compound & symmetry & system & functional & remark & result \\
\hline
rhombohedral B2 O6 Ra1 Sn1 & R3̄ & neutral Sn monovacancy (VSn), supercell of 40 atoms & r²SCAN & - & average displacement of first-nearest-neighbor atoms away from the defect site 0.289 Å; largest displacement of a host atom 0.474 Å \\
Pb2SnS2Se & Pm & neutral Se vacancy (next to 4 Pb and 2 Sn), 24-atom cell & r²SCAN & - & average displacement of first-nearest-neighbor atoms away from the defect site -0.175 Å; largest displacement of a host atom 0.613 Å \\
cubic Hf1 Pd1 Pt1 Sc1 & F4̄3m & neutral Sc monovacancy (VSc), supercell of 32 atoms & r²SCAN & - & average displacement of first-nearest-neighbor atoms away from the defect site 0.176 Å; largest displacement of a host atom 0.183 Å \\
tetragonal Ba2 Pd4 Sc1 Sn3 & P4̄m2 & neutral Pd monovacancy (VPd) (site 3 of 3), supercell of 30 atoms & r²SCAN & - & average displacement of first-nearest-neighbor atoms away from the defect site 0.101 Å; largest displacement of a host atom 0.441 Å \\
trigonal Hf3 Se8 Ta1 & P3̄m1 & neutral Se monovacancy (VSe) (site 3 of 4), supercell of 36 atoms & r²SCAN+D3(BJ) & - & average displacement of first-nearest-neighbor atoms away from the defect site 0.294 Å; largest displacement of a host atom 0.316 Å \\
trigonal Pt1 Ru2 Sc3 & P3̄m1 & neutral Ru antisite on the Sc site (RuSc) (next to 4 Pt and 4 Ru), supercell of 36 atoms & r²SCAN & - & average displacement of first-nearest-neighbor atoms away from the defect site -0.038 Å; largest displacement of a host atom 0.097 Å \\
monoclinic Al3 Ga1 In2 P6 & Pm & neutral P monovacancy (VP) (next to 3 Al and 1 Ga), supercell of 24 atoms & r²SCAN & - & average displacement of first-nearest-neighbor atoms away from the defect site -0.066 Å; largest displacement of a host atom 0.213 Å \\
trigonal C2 Cr1 Mo1 & P3̄m1 & neutral C antisite on the Cr site (CCr) (site 2 of 2), supercell of 32 atoms & r²SCAN & - & average displacement of first-nearest-neighbor atoms away from the defect site 0.204 Å; largest displacement of a host atom 0.419 Å \\
tetragonal Au1 In3 Mg12 & P4/mmm & neutral Mg monovacancy (VMg) (site 2 of 5), supercell of 32 atoms & r²SCAN & - & average displacement of first-nearest-neighbor atoms away from the defect site -0.039 Å; largest displacement of a host atom 0.064 Å \\
orthorhombic Ag14 Al1 Mg1 & Amm2 & neutral Ag monovacancy (VAg) (site 2 of 7), supercell of 32 atoms & GGA-PBEsol & - & average displacement of first-nearest-neighbor atoms away from the defect site -0.032 Å; largest displacement of a host atom 0.051 Å \\
Sr2CaSnTe4 & P2/m & neutral Sr vacancy (site 2 of 2), 32-atom cell & r²SCAN & - & average displacement of first-nearest-neighbor atoms away from the defect site 0.056 Å; largest displacement of a host atom 0.144 Å \\
triclinic Al1 Ga1 Hg1 S3 Se1 & P1 & neutral Se antisite on the Hg site (SeHg), supercell of 35 atoms & r²SCAN & - & average displacement of first-nearest-neighbor atoms away from the defect site 0.049 Å; largest displacement of a host atom 0.176 Å \\
tetragonal Cu8 P1 & I4/mmm & neutral P antisite on the Cu site (PCu) (next to 10 Cu and 2 P), supercell of 27 atoms & r²SCAN & - & average displacement of first-nearest-neighbor atoms away from the defect site 0.023 Å; largest displacement of a host atom 0.236 Å \\
tetragonal Rh1 Ti3 Zn2 & P4mm & neutral Ti monovacancy (VTi) (next to 9 Ti and 5 Zn), supercell of 24 atoms & r²SCAN & - & average displacement of first-nearest-neighbor atoms away from the defect site -0.102 Å; largest displacement of a host atom 0.284 Å \\
tetragonal Au2 Ga1 Ti1 & P4/mmm & neutral Ga antisite on the Au site (GaAu), supercell of 32 atoms & GGA-PBEsol & - & average displacement of first-nearest-neighbor atoms away from the defect site -0.006 Å; largest displacement of a host atom 0.059 Å \\
hexagonal Ge3 Hf3 Ta2 & P6₃/mcm & neutral Hf monovacancy (VHf), supercell of 32 atoms & r²SCAN & - & average displacement of first-nearest-neighbor atoms away from the defect site -0.029 Å; largest displacement of a host atom 0.139 Å \\
orthorhombic Ga3 Ge1 Sc4 & Pmm2 & neutral Sc antisite on the Ga site (ScGa) (site 1 of 3), supercell of 32 atoms & r²SCAN & - & average displacement of first-nearest-neighbor atoms away from the defect site 0.135 Å; largest displacement of a host atom 0.189 Å \\
Cs2TeCl4I2 & I4/m & neutral Te-on-I antisite, 36-atom cell & r²SCAN & - & average displacement of first-nearest-neighbor atoms away from the defect site -0.220 Å; largest displacement of a host atom 0.220 Å \\
tetragonal Ir1 Ta8 & I4/mmm & neutral Ir antisite on the Ta site (IrTa) (14-fold site), supercell of 27 atoms & r²SCAN & - & average displacement of first-nearest-neighbor atoms away from the defect site -0.001 Å; largest displacement of a host atom 0.176 Å \\
IrCoNi2Al4 & R-3m & neutral Ni-on-Ir antisite, 32-atom cell & r²SCAN & doubtful: the result may have an error that comes from the set-up or the analysis & average displacement of first-nearest-neighbor atoms away from the defect site -0.025 Å \\
hexagonal Co3 Ir3 Ru1 & P6₃/m & neutral Co monovacancy (VCo), supercell of 28 atoms & GGA-PBEsol & - & average displacement of first-nearest-neighbor atoms away from the defect site -0.017 Å; largest displacement of a host atom 0.050 Å \\
PbCd5Se6 & R3 & neutral Cd vacancy (site 2 of 3), 24-atom cell & HSE & - & average displacement of first-nearest-neighbor atoms away from the defect site 0.015 Å; largest displacement of a host atom 0.337 Å \\
Y4AsP2 & P21/m & neutral P-on-As antisite, 28-atom cell & r²SCAN & - & average displacement of first-nearest-neighbor atoms away from the defect site -0.040 Å; largest displacement of a host atom 0.067 Å \\
tetragonal Cu2 La1 Mg6 & P4/mmm & neutral Mg antisite on the La site (MgLa), supercell of 72 atoms & r²SCAN & - & average displacement of first-nearest-neighbor atoms away from the defect site -0.033 Å; largest displacement of a host atom 0.058 Å \\